DFT results

With MACE-MPA-0 (machine-learned potential), we obtain for the potassium barium platinum oxide K₂BaPtO₄ (I4̄m2, no. 119) a mean atomic volume of 18 Å3/atom.